crystal & space group & system & theory & remark & calculated VBM–CBM gap [eV] \\
\hline
ScCrO3 & Pnma & - & HSE06 & - & 4.34 \\
W₄NiSi₈P₁₆ & R3m, rhombohedral & spin polarization neglected & r²SCAN+rVV10 & - & 0.68 \\
Al₃BC₃ & P6₃/mmc, hexagonal & - & HSE06+D3 & - & 2.64 \\
LiBa4SbTe3 & P3m1 & - & DD-RSH-CAM with spin-orbit coupling & - & 1.71 \\
K₃Sr₁₆Sm₅SbAsS₂₂ & P1, triclinic & - & HSE06 & 4f levels left out & 1.88 \\
Cu16CdBe7SnSi7Te32 & Cm & - & HSEsol & - & 0.83 \\
Na₂SiTeSe₂ & Cmc2₁, orthorhombic & - & HSE06 & - & 2.89 \\
Ba₂₄Th₇TiS₅₆ & Amm2, orthorhombic & - & HSE06 & - & 2.65 \\
Rb₄Lu₂MgHfO₈ & Pmma, orthorhombic & - & HSE06 & - & 5.29 \\
K8HfMo6O24 & P21/c & - & HSE06 & - & 5.58 \\
CaBiZnVO₆ & Ama2, orthorhombic & - & r2SCAN & - & 3.33 \\
LiCu₂PS₄ & I4̄2m, tetragonal & - & HSE06 & - & 2.95 \\